Calculated properties

Q: What does PBEsol on r2SCAN geometries give for interstitial Na at the coherent twin boundary on (111) in GaSb (F-43m) (a rotation twin, charge +1) (remark: not checked against measurements)?
A: The minimum segregation energy over sites in the planar fault, for the side of the polar fault on which the defect has the lower energy, negative if bound to the fault is -0.236 eV.

Task: estimate the r2SCAN+rVV10 result for NH3 on InP(100)(2×2) terminated by P dimers carrying one H per dimer (associative (non-dissociative) adsorption at 0.72 nm⁻²).
Answer: closest bonding distance of adsorbate N to surface In 2.60 Å and maximum change in N–H bond length upon adsorption 0.004 Å

Q: What does ωB97M-V/C-PCM//B3LYP-D4 give for Si-O bond breaking by F⁻(aq) in SiO2 modeled as a Si(OH)3-OSi(OSiH3)3 cluster (with 3 extra explicit water molecules and 1 M etchant, via an associative route) (remark: this method missed its lab check; the change with temperature is unreliable)?
A: The log10(k_Eyring/s⁻¹) per bond at 80 °C with 1 mol/L etchant is 5.0.

Q: What does r²SCAN give for N on O's site in amorphous In-Ga-Zn oxide (In:Ga:Zn = 3:2:1) (charge +1, as N bonded to an O, with O bonded to In at 2.08 Å, In at 2.32 Å, and N bonded to Ga at 1.95 Å, Zn at 2.01 Å, In at 2.29 Å) (remark: a learned potential made the glass)?
A: The r(O–N) is 1.524 Å, the harmonic frequency of the defect's highest localized mode with the host clamped is 752 cm^-1, the AIM charge q(O) of that atom is -0.88 e and the AIM charge q(N) of that atom is -0.86 e.

Task: estimate the optB88-vdW//rev-vdW-DF2 result for the surface reaction CHOH_ads → COH_ads + H_ads on CoSi2(110), Co/Si termination (remark: not checked against measurements).
Answer: reaction energy E_rxn, non-interacting separate adsorbates 0.51 eV

Q: What does LDA give for polar o-ZrO2 with 6.25% of the cations replaced by Lu and 1.56% of the O sites left vacant as compensation (mechanically free, single Zr30Lu2O63 SQS, monodomain, long axis as 1, polarization as 3, sign of P taken from the fluorite reference) (remark: not checked against measurements)?
A: The piezo coefficient d33 is -3.2 pm/V, the piezo coefficient d31 is 0.4 pm/V, the piezo coefficient d32 is -3.1 pm/V, the piezo coefficient d15 is -1.2 pm/V, the piezo coefficient d24 is 9.6 pm/V and the effective piezoelectric coefficient d33,f of a clamped film along c is -4.14 pm/V.

Task: estimate the ωB97M-V//ωB97X-D3(BJ) result for the abstraction reaction RhCl3 + H → RhCl2 + HCl in the gas phase (remark: this method missed its lab check on activation energies; a ground state's spin is unsure).
Answer: activation enthalpy ΔH‡ at 298 K (quartet pathway, relative to isolated reactants) -155.5 kJ/mol

Q: What does scalar-relativistic PBE0 give for a two-atom system of uncharged P and I in free space (lowest electronic state found, relative to the separated-atom limit) (remark: not checked against measurements)?
A: The interaction energy at a separation of 2 Å is -1.004 eV and the interaction energy at a separation of 2.2 Å is -2.347 eV.